Computed values

| Compound | System | Method | Remark | Free-surface minus interface segregation energy per solute atom (Rice-Wang, negative = embrittling), with the solute on the TaN fracture surface [eV] |
|---|---|---|---|---|
| interstitial B at the coincidence interface of Pnma NiSi(010) with Ta-terminated WC-type TaN(0001) | one solute atom per 1.42 nm², matched at 5:19 surface cells, rotated by 7.4°, TaN strained by 3.5% and -3% | GGA-PBEsol | the same calculation in r2SCAN missed its lab check; an idealized interface, with no sites tried inside the TaN; the conductor would break within itself first | 0.42 |